Computed values

the gas-phase oxidative addition Rh(EtCp)(CO) + HI → RhH(EtCp)I(CO); ωB97X-D3(BJ); r_I–H (broken bond, product geometry): 2.84 Å; MBO of the broken I–H bond in the product: 0.03; r_Rh–I (new bond, product geometry): 2.60 Å; Mayer bond order (MBO) of the newly formed Rh–I bond in the product: 0.89; r_Rh–H (new bond, product geometry): 1.54 Å; Mayer bond order (MBO) of the newly formed Rh–H bond in the product: 0.85